| compound | symmetry | case | functional | result |
|---|---|---|---|---|
| SrGaOsO$_6$ | P312 | - | r2SCAN meta-GGA | principal component of the electric field gradient at the strontium site -0.79 ×10²¹ V/m²; η$_Q$(Sr) 0.01; unsigned quadrupole coupling constant (QCC) of Sr 5.80 MHz; highest nuclear quadrupole resonance frequency of strontium 0.967 MHz; principal component of the electric field gradient at the gallium site -0.68 ×10²¹ V/m²; η$_Q$(Ga) 0.57 |
| Mn$_3$As | Cmcm | - | r2SCAN meta-GGA | N(E$_F$) 0.57 per eV per atom |
| UEuTe₄ | Imm2 | - | r2SCAN+rVV10 | average Bader volume of Eu 20.1 Å³; average Bader volume of U 22.0 Å³; average Bader volume of Te 36.8 Å³ |
| FeIn$_2$O$_4$ | I4$_1$/amd | - | r2SCAN+U | principal component of the electric field gradient at the iron site 20.1 ×10²¹ V/m²; η$_Q$(Fe) 0.00; principal component of the electric field gradient at the indium site -2.27 ×10²¹ V/m²; η$_Q$(In) 0.83; unsigned quadrupole coupling constant (QCC) of In 42.4 MHz; highest nuclear quadrupole resonance frequency of indium 6.65 MHz |
| LuSI | Pmmn | - | r2SCAN + spin-orbit coupling | valence-band spin splitting Δ$_v$ 0.00 meV; valence-band spin-splitting coefficient α 0.00 eV Å; conduction-band spin splitting 0.00 meV; k-linear conduction-band spin-splitting coefficient 0.00 eV Å |
| C9H8N2S | P43 | - | r2SCAN + spin-orbit coupling | valence-band spin splitting Δ$_v$ 1 meV; conduction-band spin splitting 0.00 meV |
| paracostibite (CoSbS) | - | 121Sb nuclear gamma resonance (NGR) spectrum | r2SCAN meta-GGA | Sb IS vs. InSb -0.56 mm/s; eQV_zz(Sb) -15.79 mm/s; principal component of the electric field gradient at the antimony site 36.0 ×10²¹ V/m²; η$_Q$(Sb) 0.13 |
| Eu$_3$Ga$_5$ | Cmcm | - | r2SCAN meta-GGA | log-log slope of magnetic moment versus volume 0.02; bulk modulus of elasticity 50.9 GPa |
| BaPbNiF$_6$ | P3 | - | r2SCAN+U | magnitude of m$_s$(Ni) with SOC 1.74 μ_B; net spin moment with SOC 2.00 μB per formula unit |
| CuCoV$_2$O$_7$ | P1 | - | r2SCAN+U | V–O nearest-neighbor distance 1.64 Å; Cu–O nearest-neighbor distance 1.93 Å; Co–O nearest-neighbor distance 1.98 Å |
| Y$_2$Sc$_4$C$_3$S$_3$ | C2/c | - | r2SCAN meta-GGA | a-axis electron effective mass 0.23 mₑ; electron mass parallel to the b-axis 0.26 mₑ; conduction-band effective mass normal to the (001) plane 0.77 mₑ |
| VCrCoIr | Pmmm | - | r2SCAN meta-GGA | log-log slope of magnetic moment versus volume 1.68; bulk modulus of elasticity 200 GPa |
| Ba$_2$SrNp$_3$N$_8$ | R3m | - | r2SCAN shifted to the HSE06 gap | long-wavelength index of refraction 2.72; electronic dielectric constant 7.39; refractive index at 589 nm 3.16; birefringence Δn at long wavelengths 0.480; Δn(589 nm) 0.798; direct absorption onset at α = 1 μm⁻¹ 2.13 eV |
| Pd$_2$PtCu$_5$ | I4/mmm | - | r2SCAN meta-GGA | mean atoms-in-molecules (AIM) charge on Pd -0.27 e; mean atoms-in-molecules (AIM) charge on Pt -0.61 e; mean atoms-in-molecules (AIM) charge on Cu 0.23 e |
| Mo3Al8 | C2/m | - | r2SCAN meta-GGA | mean atoms-in-molecules (AIM) charge on Mo -2.52 e; mean atoms-in-molecules (AIM) charge on Al 0.95 e |
| SrCuN | Pnma | - | r2SCAN shifted to the HSE06 gap | real part of the refractive index for E ∥ a at 589 nm 2.84; real part of the refractive index for E ∥ b at 589 nm 3.29; refractive index along the c axis at 589 nm 3.72 |